Simulation summary

Ra₄As₃PH₄ (No. 160) by r2SCAN (remark: doubtful) → εs 14
BiAsO₄ (No. 88) by r2SCAN → εs 33
beta-TaNO (P21/c), +1.6% biaxial strain in the (010) plane, other dimensions held by PBEsol → εs 28
ScInW2N6 (Pm) by PBEsol → εs 27
orthorhombic perovskite KNbO₃, -1.2% (001) biaxial strain by PBEsol → εs 56 [expt.: unstrained KNbO3 (Amm2): static permittivity 1000 (component associated with r42)]
KAsF₆ (No. 148), +3% strain along [0001], no Poisson relaxation by PBEsol → εs 9
MgAl₂S₄ (No. 111) by r²SCAN+D3(BJ) → εs 7
AgAlGeSe4 (I-4) by PBEsol → εs 11
Fr₂Ga₂As₂O (No. 12) by r²SCAN+D3(BJ) (remark: doubtful) → εs 12
CaZn2WO6 (R3) by r²SCAN+D3(BJ) → εs 20
Ba₂HgO₂Br₂ (No. 12), +2.4% strain along [001], no Poisson relaxation by r2SCAN → εs 10
Ba2AlTaO6 (Fm-3m) by PBEsol → εs 24